First-principles data

compound, symmetry, functional, result
Ra2MnCl6, P21/c, r2SCAN+U+rVV10, mean phonon frequency (Ra) 64 cm-1; mean phonon frequency (Mn) 153 cm-1; mean phonon frequency (Cl) 152 cm-1
RbTlMgF4, "I4mm, #107", r²SCAN, mean phonon frequency (Rb) 91 cm-1; mean phonon frequency (Tl) 52 cm-1; mean phonon frequency (Mg) 342 cm-1; mean phonon frequency (F) 240 cm-1
AuSbTe, "C2/c, #15", r2SCAN+rVV10, mean phonon frequency (Au) 85 cm-1; mean phonon frequency (Sb) 116 cm-1; mean phonon frequency (Te) 109 cm-1
Hf3BN2, Immm, r²SCAN, mean phonon frequency (Hf) 147 cm-1; mean phonon frequency (B) 635 cm-1; mean phonon frequency (N) 471 cm-1
LaIn(AsO4)2, I-4, r²SCAN, mean phonon frequency (La) 149 cm-1; mean phonon frequency (In) 123 cm-1; mean phonon frequency (As) 322 cm-1; mean phonon frequency (O) 456 cm-1
ordered Mg0.25Zn0.75CO3, "R-3, #148", r²SCAN, mean phonon frequency (Mg) 312 cm-1; mean phonon frequency (Zn) 165 cm-1; mean phonon frequency (C) 1024 cm-1; mean phonon frequency (O) 543 cm-1
SrMg3(P2O7)2, P21/c, r²SCAN, mean phonon frequency (Sr) 122 cm-1; mean phonon frequency (Mg) 309 cm-1; mean phonon frequency (P) 652 cm-1; mean phonon frequency (O) 532 cm-1
Bi2OS2, "C2/m, #12", r2SCAN+rVV10, mean phonon frequency (Bi) 89 cm-1; mean phonon frequency (O) 396 cm-1; mean phonon frequency (S) 209 cm-1
PrSF, "P4/nmm, #129", r²SCAN, mean phonon frequency (Pr) 127 cm-1; mean phonon frequency (S) 239 cm-1; mean phonon frequency (F) 262 cm-1
Cr4V2O9, "P-3c1, #165", r2SCAN+U, mean phonon frequency (Cr) 308 cm-1; mean phonon frequency (V) 298 cm-1; mean phonon frequency (O) 475 cm-1
AlTaO4, "Pnc2, #30", r²SCAN, mean phonon frequency (Al) 380 cm-1; mean phonon frequency (Ta) 184 cm-1; mean phonon frequency (O) 500 cm-1
Ti5Ge3, P63/mcm, r²SCAN, mean phonon frequency (Ti) 231 cm-1; mean phonon frequency (Ge) 192 cm-1
ZrMnSi, "Pnma, #62", r²SCAN, mean phonon frequency (Zr) 176 cm-1; mean phonon frequency (Mn) 207 cm-1; mean phonon frequency (Si) 320 cm-1
La3BiS6, "R-3, #148", r2SCAN+rVV10, mean phonon frequency (La) 109 cm-1; mean phonon frequency (Bi) 83 cm-1; mean phonon frequency (S) 204 cm-1
NiFeTeO6, P42nm, r2SCAN+U, mean phonon frequency 383 cm-1; Debye temperature of the mean phonon frequency 735 K; widest phonon gap 40 cm-1; zero point energy 71.2 meV/atom; isochoric specific heat at 298 K 0.494 J/(g K)
CaLa2Te4, "I-42d, #122", r2SCAN+rVV10, mean phonon frequency (Ca) 133 cm-1; mean phonon frequency (La) 97 cm-1; mean phonon frequency (Te) 96 cm-1
Ca6S5, "C2/m, #12", r2SCAN+rVV10, mean phonon frequency (Ca) 181 cm-1; mean phonon frequency (S) 216 cm-1
BiAlIrO6, "P-31c, #163", r²SCAN, mean phonon frequency (Bi) 88 cm-1; mean phonon frequency (Al) 389 cm-1; mean phonon frequency (Ir) 201 cm-1; mean phonon frequency (O) 446 cm-1
chalcopyrite LiGaTe2, "I-42d, #122", r2SCAN+rVV10, mean phonon frequency (Li) 311 cm-1; mean phonon frequency (Ga) 163 cm-1; mean phonon frequency (Te) 100 cm-1
LiGaS2, "Pna21, #33", r²SCAN, mean phonon frequency (Li) 336 cm-1; mean phonon frequency (Ga) 184 cm-1; mean phonon frequency (S) 253 cm-1
CaAgScF6, "P42nm, #102", r²SCAN, mean phonon frequency (Ag) 83 cm-1; mean phonon frequency (Ca) 229 cm-1; mean phonon frequency (Sc) 303 cm-1; mean phonon frequency (F) 255 cm-1
CsDyS2, "P63/mmc, #194", r2SCAN+rVV10, mean phonon frequency (Cs) 69 cm-1; mean phonon frequency (Dy) 107 cm-1; mean phonon frequency (S) 220 cm-1
SrHBr, "P4/nmm, #129", r²SCAN, mean phonon frequency (Sr) 112 cm-1; mean phonon frequency (H) 846 cm-1; mean phonon frequency (Br) 96 cm-1
Mg2ZnO3, "Cmc21, #36", r²SCAN, mean phonon frequency (Mg) 360 cm-1; mean phonon frequency (Zn) 186 cm-1; mean phonon frequency (O) 452 cm-1
BiZn2O2(PO4), "Pnma, #62", r²SCAN, mean phonon frequency (Bi) 114 cm-1; mean phonon frequency (Zn) 179 cm-1; mean phonon frequency (P) 633 cm-1; mean phonon frequency (O) 466 cm-1
BaAg2SnTeS3, "P1, #1", r2SCAN+rVV10, mean phonon frequency (Ag) 70 cm-1; mean phonon frequency (Ba) 75 cm-1; mean phonon frequency (Sn) 142 cm-1; mean phonon frequency (Te) 104 cm-1; mean phonon frequency (S) 214 cm-1
Nd2O2Te, "I4/mmm, #139", r²SCAN, mean phonon frequency (Nd) 136 cm-1; mean phonon frequency (O) 407 cm-1; mean phonon frequency (Te) 83 cm-1
BiFePtO6, "P-31c, #163", r2SCAN+U, mean phonon frequency 348 cm-1; Debye temperature of the mean phonon frequency 667 K; widest phonon gap 68 cm-1; zero point energy 64.7 meV/atom; isochoric specific heat at 298 K 0.312 J/(g K)
Ba3CaFe2O9, P63/mmc, r2SCAN+U, mean phonon frequency (Ba) 95 cm-1; mean phonon frequency (Ca) 268 cm-1; mean phonon frequency (Fe) 349 cm-1; mean phonon frequency (O) 386 cm-1
Ge4TeSe3, R3m, r2SCAN+rVV10, mean phonon frequency 116 cm-1; Debye temperature of the mean phonon frequency 223 K; widest phonon gap 0 cm-1; zero point energy 21.6 meV/atom; isochoric specific heat at 298 K 0.296 J/(g K)
Bi2NiGeO6, R3, r2SCAN+U, mean phonon frequency (Bi) 100 cm-1; mean phonon frequency (Ni) 219 cm-1; mean phonon frequency (Ge) 269 cm-1; mean phonon frequency (O) 407 cm-1
Heusler ScPd2Al, Fm-3m, r²SCAN, mean phonon frequency (Sc) 222 cm-1; mean phonon frequency (Pd) 95 cm-1; mean phonon frequency (Al) 232 cm-1